Q: What does HISS give for a neutral Ni vacancy (site 3 of 3) in WNi7 (space group P-6m2) (24-atom cell) (remark: doubtful: the average over energy may be far from the value at the Fermi level itself, and can even change the other way)?
A: The average DOS within approximately ±0.4 eV of the Fermi level is 0.497 states/eV per atom.

Task: estimate the GGA-PBEsol result for a neutral Mo vacancy (V_Mo) (site 1 of 5) in monoclinic WMo8Pt3 (space group #10) (24-atom supercell).
Answer: average DOS within approximately ±0.4 eV of the Fermi level 0.887 states/eV per atom

Task: estimate the OFR2 result for AgRa2ReS4O2 (space group I4/mmm).
Answer: average DOS within approximately ±0.4 eV of the Fermi level 0.346 states/eV per atom

Q: What does r²SCAN give for Pd at the Ru position (Pd_Ru) in rhombohedral VRuCoSi3 (space group #160) (substituted fraction x = 1/4)?
A: The average DOS within approximately ±0.4 eV of the Fermi level is 0.571 states/eV per atom.

Q: What does N12 give for tetragonal Pd9Au2Ag (space group #123)?
A: The average DOS within approximately ±0.4 eV of the Fermi level is 1.239 states/eV per atom.

Q: What does HSE give for W at the Zr position (W_Zr) in tetragonal YZr2Pt9 (space group #123) (substituted fraction x = 1/4)?
A: The average DOS within approximately ±0.4 eV of the Fermi level is 0.163 states/eV per atom.

Q: What does r²SCAN give for TaNb2CN2 (space group P3m1)?
A: The average DOS within approximately ±0.4 eV of the Fermi level is 0.300 states/eV per atom.

Task: estimate the r2SCAN+rVV10 result for Al at the Mo position (Al_Mo) (site 2 of 3) in trigonal Mo3VSe3Te5 (space group #156) (substituted fraction x = 1/9).
Answer: average DOS within approximately ±0.4 eV of the Fermi level 0.282 states/eV per atom, spin polarisation near the Fermi level 1.66 %, net magnetic moment of the simulation cell (spin only) 5.329 Bohr magnetons and maximum site-projected spin moment 1.166 Bohr magnetons